Simulation summary

According to r2SCAN+rVV10, a vacuum-separated ZrO2 (100) slab containing 6 cation layers and constructed from the monoclinic structure (space group P21/c) (after adsorption of 1 HCl per 28 Å² on each of the two surfaces) (remark: not checked against measurements) has a surface stress along the cell's 5.23 Å edge (positive if tensile) of -0.35 N/m, a surface stress perpendicular to the cell's 5.23 Å edge (positive if tensile) of -0.78 N/m and a magnitude of the shear surface stress along the cell's 5.23 Å edge of 0.20 N/m.
According to r2SCAN+rVV10, an isolated SnO2(100) slab of 10 cation planes built from the α-PbO2-like Pbcn phase (clean slab, indexed to a 4.7 × 5.7 × 5.2 Å bulk cell) (remark: not checked against measurements) has a surface stress along the cell's 5.23 Å edge (positive if tensile) of -2.39 N/m, a surface stress perpendicular to the cell's 5.23 Å edge (positive if tensile) of -0.91 N/m and a magnitude of the shear surface stress along the cell's 5.23 Å edge of 0.00 N/m.